Calculated properties

EAM (force field) run on Co2Ni2Cu3 [R3m] finished: bulk modulus = 145 GPa
DFT (PBEsol) run on CuAg3Bi2O6 [Pc] finished: bulk modulus = 97 GPa
MACE-MPA-0 (machine-learned potential) run on Hf2WGa3 [R-3m] finished: bulk modulus = 185 GPa
rVV10 run on Zr2TiSe6 [P-31m] finished: bulk modulus = 36 GPa
DFT (LDA) run on Cs2MgCl4 [I4/mmm] finished: bulk modulus = 28 GPa
optB88-vdW run on CaTlSCl [R3m] finished: bulk modulus = 26 GPa
DFT (PBEsol) run on BaCaCuN [Cmcm] finished: bulk modulus = 44 GPa
SOGGA run on La2S2Po [P-3m1] finished: bulk modulus = 58 GPa
rVV10 run on HfZrTi2Se8 [C2/m] finished: bulk modulus = 37 GPa
DFT (PBEsol) run on Co2NiGa3 [P4/mmm] finished: bulk modulus = 192 GPa
SevenNet-l3i5 (machine-learned potential) run on ordered ZrIrAl0.5Ga1.5 [Cm] finished: bulk modulus = 143 GPa
PET-OMat-S (machine-learned potential) run on SrCa3Pt2Pd [R3m] finished: bulk modulus = 48 GPa